First-principles data

formula; system; theory; remark; result
Sc/V co-doped tetragonal HfO2 (P42/nmc) with 6.25% Sc and 6.25% V on the cation sites; fully relaxed Hf28Sc2V2O64 supercell, one special quasi-random structure; PBEsol; "the same calculation in r2SCAN+rVV10 missed its lab check; the tetragonal cell is distorted, and is tetragonal only on average; the cell is held, and may deform if free"; "one third of the trace of the static dielectric tensor at fixed strain 55.9; smallest principal static relative permittivity, strain-clamped 22.9; intermediate principal static dielectric constant (strain-clamped) 46.6; largest principal static dielectric constant at fixed strain 98.3"
perovskite-type BaTiO3/CaTiO3 superlattice with (111) interfaces; m = 3, n = 1 alternating cation planes, zero-stress cell, space group P1, pseudocubic axes ordered a ≤ b ≤ c, one domain, 0 K, fixed strain; r2SCAN+rVV10 with PBEsol's Born charges and ε∞; "this method missed its lab check; the cell is polar, so this may be a frozen ferroelectric's response"; "⟨ε_s⟩ 188; static permittivity ε_⊥ perpendicular to the layers 183; zero-frequency relative permittivity along a 356; static dielectric tensor component ε_bb 180; ε_c(0) 27.1"